How well do first-principles methods describe VO (Fm-3m)?

Density. Calculations give 5.6 g/cm³ with r²SCAN. Experiment gives 5.758 g/cm³ (rock-salt, 287 K), 5.6 g/cm³ (rock-salt, stoichiometric VO1.00 with many lattice vacancies, pycnometry), 5.76 g/cm³ (288 to 298 K) and 5.55 g/cm³ (298 K).